First-principles data

Task: estimate the DFT (r2SCAN) result for SnPt7Si2 (space group I4/mmm, #139).
Answer: mean atomic volume 15.8 Å3/atom

Q: What does r²SCAN (on a learned potential's structures, which DFT didn't relax again where its forces were small, with any size correction from that potential's own relaxations) give for double perovskite TaScBa2O6 (ion: H, by: interstitial, directions: 1)?
A: The diffusion barrier of interstitial hydrogen along the most favourable path is 0.51 eV.

Task: estimate the DFT (r2SCAN) result for SrO2 (space group I4/mmm).
Answer: particle elongation (Gibbs–Wulff construction) 1, flatness of the equilibrium crystal habit 1.958, area fraction of the dominant facet family in the Wulff shape 51 %, area-averaged γ of the equilibrium crystal shape (ECS) 0.47 J m⁻², formation energy of a 5 nm nanoparticle -2.023 eV per atom and equilibrium crystal shape (ECS) sphericity Ψ 0.76

Task: estimate the DFT (r2SCAN) result for the (11-22) face of Ga3Y5 (space group P63/mcm, #193).
Answer: specific surface energy 1.08 J m⁻²

Q: What does DFT (r2SCAN) give for the (021) face of Lu6N5 (space group C2/m, #12)?
A: The specific surface energy is 1.79 J m⁻².

Q: What does r²SCAN+rVV10 give for alpha-BaZr(PO4)2 (space group C2/m)?
A: The G-modulus is 37 GPa and the Young's modulus E is 93 GPa.

Task: estimate the DFT (r2SCAN) result for Mo12VSi23 (space group P1, #1).
Answer: bulk modulus B 219 GPa

Q: What does r²SCAN+rVV10 give for the (100) face of Pb3La4 (space group I-43d, #220)?
A: The specific surface energy is 1.03 J m⁻².